Simulation summary

monoclinic Cu2Ru3O8(1 0 0) (C2/m) (9.4 Å thin film) was studied in PBEsol, where its magnetic moment per atom equals 0.09 μB/atom. A neutral W vacancy defect (Vac_W) (site 3 of 3) in monoclinic W3Mo (C2/m) (periodic cell with 32 atoms) was studied in r2SCAN, where its mean radial displacement of the defect's first coordination shell (positive outward) equals -0.016 Å and its maximum displacement of a host atom from its unrelaxed position equals 0.038 Å.